PbGe5 in C2/m, +3% uniaxial strain along [100], other dimensions held by WC (remark: doubtful) → E_strain 7.074 meV/atom
InAlAsSb in Pm, +0.75% uniaxial strain along [100] by PET-MAD-S 1.6 (machine-learned potential) → E_strain 0.326 meV/atom, longitudinal stress in uniaxial tension (+) or compression (−) 0.499 GPa
Cs4SnGeBr12 in R-3m, +2.25% shear strain between [1-100] and [0001] by SevenNet-0 (machine-learned potential) → E_strain 0.136 meV/atom, shearing stress (τ) 0.050 GPa
Sc5In2N7 in I4/mmm, +1% biaxial strain in the (110) plane by MACE-MPA-0 (machine-learned potential) → E_strain 2.611 meV/atom, mean in-plane stress (negative in compression) 3.417 GPa
Ge2Sb2S5 in Cm, +2% biaxial strain in the (001) plane by r²SCAN → E_strain 3.094 meV/atom, mean in-plane stress (negative in compression) 0.876 GPa
Sr2CuO2I2, 2D form, -1% biaxial strain in its plane by PET-OMAD-S (machine-learned potential) → E_strain 1.990 meV/atom, mean in-plane 2D stress (positive = tensile) -1.448 N/m
GaAlNP in P3m1, -2.4% uniaxial strain along [11-20] by PET-OMat-S (machine-learned potential) → E_strain 4.173 meV/atom, longitudinal stress in uniaxial tension (+) or compression (−) -3.435 GPa
yttrium vanadate (YVO4) in I41/amd, +3% uniaxial strain along [110], other dimensions held by MACE-MPA-0 (machine-learned potential) → E_strain 5.743 meV/atom, longitudinal stress in uniaxial tension (+) or compression (−) 4.214 GPa
Cu2ZnHfSe4 in I-4, +1% uniaxial strain along [001] by MACE-MPA-0 (machine-learned potential) → E_strain 0.233 meV/atom, longitudinal stress in uniaxial tension (+) or compression (−) 0.317 GPa
2H-stannic sulfide, -2.4% biaxial strain in the (0001) plane, other dimensions held by PET-OMAD-S+D3(BJ) (machine-learned potential) → E_strain 13.62 meV/atom, mean in-plane stress (negative in compression) -4.593 GPa
W2MoO9 in Cmmm, +3.38% shear strain between [001] and [100] by PET-MAD-S 1.6 (machine-learned potential) → E_strain 3.188 meV/atom, shearing stress (τ) 1.990 GPa
potassium metaniobate (KNbO3) in P4mm, +2.4% uniaxial strain along [100], other dimensions held by CHGNet 0.3.0+D3(BJ) (machine-learned potential) → E_strain 7.002 meV/atom, longitudinal stress in uniaxial tension (+) or compression (−) 6.961 GPa
VNbO4 in Pmmm, +1.5% biaxial strain in the (001) plane by SevenNet-l3i5 (machine-learned potential) → E_strain 6.450 meV/atom, mean in-plane stress (negative in compression) 5.776 GPa
CuInAsCl in I212121, +3.6% biaxial strain in the (001) plane, other dimensions held by PET-MAD-S 1.6 (machine-learned potential) → E_strain 18.25 meV/atom, mean in-plane stress (negative in compression) 2.723 GPa
SiGe in Ama2, +0.8% uniaxial strain along [100] by GFN1-xTB (tight binding) → E_strain 0.473 meV/atom, longitudinal stress in uniaxial tension (+) or compression (−) 0.827 GPa
InGa3O6 in Cm, +2.25% uniaxial strain along [010], other dimensions held by GFN1-xTB (tight binding) → E_strain 4.122 meV/atom, longitudinal stress in uniaxial tension (+) or compression (−) 4.831 GPa